Computed values

crystal	symmetry	case	method	remark	result
NaTiNCl	R3m	-	PET-OMat-S (machine-learned potential)	without LO-TO splitting	top zone-centre optical mode 430 cm-1
AlB2-type niobium diboride	P6/mmm	+2% axial strain in the [0001] direction	r2SCAN meta-GGA	-	volume 9.3 Å³/atom
SnMoS4	P-6m2	under biaxial strain of +0.75% in the (0001) plane	DFT-LDA	-	lowest Γ-point phonon frequency excluding acoustic modes (imaginary reported as negative) 26.77 cm-1
BiTaCl8	P2	-	HSE06@PBE	-	calculated Eg^dir 3.487 eV